Calculated properties

Q: What does transition-state theory on r2SCAN+rVV10 (no better than guessing on published processes) give for the initial uptake of Mo(CO)6 after the inhibitor butanal (100 Pa; a full layer wherever it stays) on bare W(110) against amorphous Si3N4 having 4.3 NH2 and 4.3 NH sites per nm² (under 10 Pa of precursor) (remark: this method missed its lab check on sticking probabilities; first steps on ideal surfaces, not a film's selectivity; one patch of a glass that a learned potential made; the slab has a lower form; this approach missed its lab check on selectivity; uptake on W(110) is rough)?
A: The log10 of the ratio of the uptake rate on W(110) to that on Si3N4 at 150 °C is -3.2 and the log10 of the ratio of the uptake rate on W(110) to that on Si3N4 at 250 °C is -3.1.

Q: What does B2GP-PLYP-D3(BJ)//ωB97X-D3(BJ) give for gaseous Al(iPr)2 (name: diisopropylaluminium)?
A: The adiabatic ionisation potential (AIP) is 5.89 eV.

Q: What does DFT-r2SCAN give for Ni migration by the interstitial mechanism in HfN [Fm-3m]?
A: The Bader charge on Ni in the most stable configuration is -1.42 e, the magnetic moment of the nickel atom in the minimum-energy configuration is 0.0 Bohr magnetons, the relaxation volume Ω_rel of the lowest-energy state is 20.5 Å3, the minimum Ni-N distance in the ground state is 1.80 Å and the minimum Ni-Hf distance in the ground state is 2.33 Å.

Task: estimate the r2SCAN+rVV10 result for the reaction [C2H3O2]* + HfI4 → I* + [C2H3O2]HfI3 at a full inhibitor layer of acetic acid (bound by AcOH + NH2* → C2H3O2* + NH3; 4.3 per nm²) on amorphous Si3N4 with 4.3 NH2 and 4.3 NH per nm² (1.16 nm² cell) (remark: one patch of a glass that a learned potential made; the slab has a lower form).
Answer: transition-state Bader charge of the reacting Si atom 2.81 e, transition-state Bader charge of the reacting O atom -1.29 e, transition-state Bader charge of the reacting Hf atom 2.28 e and transition-state Bader charge of the reacting I atom -0.36 e

Task: estimate the r2SCAN-D4//ωB97X-D3(BJ) result for dissociative electron attachment to gas-phase SiFClBrI yielding Cl⁻ and SiFBrI (remark: not checked against measurements).
Answer: thermodynamic threshold energy at 0 K 0.91 eV

Q: What does LAK on r2SCAN geometries give for the 108 O atoms in amorphous indium gallium oxide with an atomic In:Ga ratio of 2:1 (defect-free, melt-quenched sample 1) (remark: such values missed their lab check; a learned potential made the glass)?
A: The mean absolute ¹⁷O quadrupolar coupling constant C_Q over all sites is 3.64 MHz, the mean absolute ¹⁷O quadrupolar coupling constant C_Q over the 60 sites coordinated by 3 metal atoms is 4.55 MHz and the mean absolute ¹⁷O quadrupolar coupling constant C_Q over the 48 sites coordinated by 4 metal atoms is 2.50 MHz.

Q: What does optB88-vdW//rev-vdW-DF2 give for RuF* + H* → Ru* + HF* on Ru(0001) (remark: this method puts whole depositions too far uphill)?
A: The reaction energy with each species adsorbed separately is 1.47 eV.

Q: What does transition-state theory on rev-vdW-DF2//r2SCAN+rVV10 give for the reaction O-H* + AlEt3 → O-AlEt2* + C2H6 (first ligand exchange) on a-Ta2O5 surface, OH coverage 4.7 nm⁻² (surface cell area 1.27 nm²) (remark: r2SCAN+rVV10 missed its lab check on barriers; one patch of a glass that a learned potential made)?
A: The log10 of the rate constant in s⁻¹ from the adsorbed state at 100 °C is 9.9, the log10 of the rate constant in s⁻¹ from the adsorbed state at 200 °C is 10.3, the log10 of the rate constant in s⁻¹ from the adsorbed state at 300 °C is 10.5 and the log10 of the rate constant in s⁻¹ from the adsorbed state at 400 °C is 10.6.

Task: estimate the DFT-HSE06 result for Mg on Al's site in alpha-Al2O3 [R-3c] (charge +1, spin 1, about C1 symmetry, nucleus: O with 4 Al at 1.88 to 2.04 Å, 6.87 Å from the atom with the most spin).
Answer: ¹⁷O principal hyperfine coupling constant (smallest in magnitude) 3.80 MHz, ¹⁷O HFC principal value A_ii (second largest in magnitude) 3.82 MHz, largest-magnitude principal value of the ¹⁷O hyperfine tensor -42.7 MHz and core-polarization contribution to the ¹⁷O isotropic hyperfine coupling constant 13.0 MHz

Task: estimate the ωB97M-V//ωB97X-D3(BJ) result for the gas-phase dissociation Rh(NMe2)3⁻ → Rh(NMe2)2 + NMe2⁻ (remark: not checked against measurements).
Answer: D(0 K) 2.53 eV

Task: estimate the r2SCAN + Boltzmann transport with a constant mean free path result for LaRu4P12 [Im-3] (r2SCAN structure) (remark: this method missed its lab check).
Answer: apparent carrier concentration from the magnitude of the mean Hall coefficient at 295 K 3.17 ×10²² cm⁻³ and Hall mobility μ_H at 295 K per nanometer of mean free path 0.389 cm²/(V s)

Q: What does PBEsol on r2SCAN+rVV10 geometries give for a rock-salt MgO supercell with 3 of its 16 Mg atoms replaced by Be (single SQS, zero stress, space group P1, pseudocubic axes with a ≤ b ≤ c) (remark: this method missed its lab check)?
A: The ε_∞,aa is 3.19, the ε^∞_bb is 3.21 and the clamped-ion dielectric constant in the c direction is 3.16.